DFT results

## TiCu₀.₅Ir₀.₅Si in Pnma, orthorhombic, substitutionally disordered alloy
DFT (r2SCAN) results
formation enthalpy: -0.82 eV/atom

## cubic Na₃AsS₃ in P2₁3, cubic, point defect As_Na, Wyckoff position 4a (0.31, 0.31, 0.31)
r²SCAN with HSE06 band edges results
remark: further charges may be stable
transition level (0/2+) above Ev: 1.45 eV
transition level (0/2+) below Ec: 1.98 eV